DFT results

With r2SCAN meta-GGA, we obtain for RuTiAl2 [Fm-3m] (lattice parameters set to RuNiAl2 values) a magnetization M of 0.14 μB per atom.
With DFT (PBEsol), we obtain for Mg3CdCu4O8 [Pm] a magnetization M of 0.06 μB per atom.
Calculations on Co3ZnN [Pm-3m] with r2SCAN meta-GGA yield a magnetization M of 0.74 μB per atom.
Calculations on Fe2CoNi [R3m] with r2SCAN meta-GGA yield a magnetization M of 2.02 μB per atom.